Computed values

ordered Ba0.25Sr0.75O (Pm-3m), at 300 K
functional: r²SCAN
upper cut-off frequency enclosing 50% of the integrated spectral thermal conductivity κ(ω): 50 cm⁻¹
upper cut-off frequency enclosing 90% of the integrated spectral thermal conductivity κ(ω): 182 cm⁻¹

Co2 Mg1 O8 V2 (C2/m), at 300 K
functional: r²SCAN+U
upper cut-off frequency enclosing 50% of the integrated spectral thermal conductivity κ(ω): 75 cm⁻¹
upper cut-off frequency enclosing 90% of the integrated spectral thermal conductivity κ(ω): 228 cm⁻¹

Bi1 F1 O2 Zn1 (P4mm), at 300 K
functional: r²SCAN+rVV10
upper cut-off frequency enclosing 50% of the integrated spectral thermal conductivity κ(ω): 46 cm⁻¹
upper cut-off frequency enclosing 90% of the integrated spectral thermal conductivity κ(ω): 374 cm⁻¹

Co1 Lu2 O14 S2 Te2 (P-1), at 600 K
functional: r²SCAN+U
upper cut-off frequency enclosing 50% of the integrated spectral thermal conductivity κ(ω): 38 cm⁻¹
upper cut-off frequency enclosing 90% of the integrated spectral thermal conductivity κ(ω): 183 cm⁻¹

As1 Mn1 Se4 (C2/m), at 300 K
functional: r²SCAN+rVV10
upper cut-off frequency enclosing 50% of the integrated spectral thermal conductivity κ(ω): 55 cm⁻¹
upper cut-off frequency enclosing 90% of the integrated spectral thermal conductivity κ(ω): 115 cm⁻¹

Nd1 Rb1 S2 (R-3m), at 600 K
functional: r²SCAN+rVV10
upper cut-off frequency enclosing 50% of the integrated spectral thermal conductivity κ(ω): 53 cm⁻¹
upper cut-off frequency enclosing 90% of the integrated spectral thermal conductivity κ(ω): 108 cm⁻¹

K2NiF4-type SrLaCoO4 (I4mm), at 600 K
functional: r²SCAN+U
upper cut-off frequency enclosing 50% of the integrated spectral thermal conductivity κ(ω): 68 cm⁻¹
upper cut-off frequency enclosing 90% of the integrated spectral thermal conductivity κ(ω): 277 cm⁻¹

Al1 Cr1 La3 S7 (P2_1), at 600 K
functional: r²SCAN
upper cut-off frequency enclosing 50% of the integrated spectral thermal conductivity κ(ω): 31 cm⁻¹
upper cut-off frequency enclosing 90% of the integrated spectral thermal conductivity κ(ω): 82 cm⁻¹

Pd4Se (P-421c), at 300 K
functional: r²SCAN
upper cut-off frequency enclosing 50% of the integrated spectral thermal conductivity κ(ω): 41 cm⁻¹
upper cut-off frequency enclosing 90% of the integrated spectral thermal conductivity κ(ω): 115 cm⁻¹

Mo2 S2 Se1 Te1 (P3m1), at 300 K
functional: r²SCAN+rVV10
upper cut-off frequency enclosing 50% of the integrated spectral thermal conductivity κ(ω): 85 cm⁻¹
upper cut-off frequency enclosing 90% of the integrated spectral thermal conductivity κ(ω): 149 cm⁻¹

In2 N2 Sr1 (P6_3/mmc), at 600 K
functional: r²SCAN
upper cut-off frequency enclosing 50% of the integrated spectral thermal conductivity κ(ω): 75 cm⁻¹
upper cut-off frequency enclosing 90% of the integrated spectral thermal conductivity κ(ω): 158 cm⁻¹

Pb15TiO17 (Pmm2), at 300 K
functional: r²SCAN+rVV10
upper cut-off frequency enclosing 50% of the integrated spectral thermal conductivity κ(ω): 36 cm⁻¹
upper cut-off frequency enclosing 90% of the integrated spectral thermal conductivity κ(ω): 169 cm⁻¹

Ba3 Cu2 O9 Ru1 (P-3m1), at 300 K
functional: r²SCAN
upper cut-off frequency enclosing 50% of the integrated spectral thermal conductivity κ(ω): 66 cm⁻¹
upper cut-off frequency enclosing 90% of the integrated spectral thermal conductivity κ(ω): 282 cm⁻¹

Ga1 O4 Ru1 (P2_1/c), at 600 K
functional: r²SCAN
upper cut-off frequency enclosing 50% of the integrated spectral thermal conductivity κ(ω): 93 cm⁻¹
upper cut-off frequency enclosing 90% of the integrated spectral thermal conductivity κ(ω): 236 cm⁻¹

coesite (SiO2) (C2/c), at 300 K
functional: r²SCAN
upper cut-off frequency enclosing 50% of the integrated spectral thermal conductivity κ(ω): 79 cm⁻¹
upper cut-off frequency enclosing 90% of the integrated spectral thermal conductivity κ(ω): 324 cm⁻¹

B4 In1 O7 (Pmn2_1), at 600 K
functional: r²SCAN
upper cut-off frequency enclosing 50% of the integrated spectral thermal conductivity κ(ω): 272 cm⁻¹
upper cut-off frequency enclosing 90% of the integrated spectral thermal conductivity κ(ω): 654 cm⁻¹

Ca1 H6 La1 Na1 (P3), at 300 K
functional: r²SCAN
upper cut-off frequency enclosing 50% of the integrated spectral thermal conductivity κ(ω): 83 cm⁻¹
upper cut-off frequency enclosing 90% of the integrated spectral thermal conductivity κ(ω): 179 cm⁻¹

RaAc2PtO5 (P4/mbm), at 300 K
functional: r²SCAN
upper cut-off frequency enclosing 50% of the integrated spectral thermal conductivity κ(ω): 61 cm⁻¹
upper cut-off frequency enclosing 90% of the integrated spectral thermal conductivity κ(ω): 252 cm⁻¹

Ca2YbRuO6 (P21/c), at 600 K
functional: r²SCAN
upper cut-off frequency enclosing 50% of the integrated spectral thermal conductivity κ(ω): 58 cm⁻¹
upper cut-off frequency enclosing 90% of the integrated spectral thermal conductivity κ(ω): 187 cm⁻¹

Ba3 Ga3 Nb1 O14 Si2 (P321), at 600 K
functional: r²SCAN
upper cut-off frequency enclosing 50% of the integrated spectral thermal conductivity κ(ω): 46 cm⁻¹
upper cut-off frequency enclosing 90% of the integrated spectral thermal conductivity κ(ω): 192 cm⁻¹

In2 S5 Zn2 (P6_3mc), at 600 K
functional: r²SCAN+rVV10
upper cut-off frequency enclosing 50% of the integrated spectral thermal conductivity κ(ω): 44 cm⁻¹
upper cut-off frequency enclosing 90% of the integrated spectral thermal conductivity κ(ω): 105 cm⁻¹

Au1 I4 O12 Rb1 (C2), at 600 K
functional: r²SCAN
upper cut-off frequency enclosing 50% of the integrated spectral thermal conductivity κ(ω): 29 cm⁻¹
upper cut-off frequency enclosing 90% of the integrated spectral thermal conductivity κ(ω): 184 cm⁻¹

Ag1 As1 Ge1 O5 (C2/c), at 600 K
functional: r²SCAN
upper cut-off frequency enclosing 50% of the integrated spectral thermal conductivity κ(ω): 77 cm⁻¹
upper cut-off frequency enclosing 90% of the integrated spectral thermal conductivity κ(ω): 359 cm⁻¹

BaRuSbO6 (P312), at 300 K
functional: r²SCAN
upper cut-off frequency enclosing 50% of the integrated spectral thermal conductivity κ(ω): 66 cm⁻¹
upper cut-off frequency enclosing 90% of the integrated spectral thermal conductivity κ(ω): 256 cm⁻¹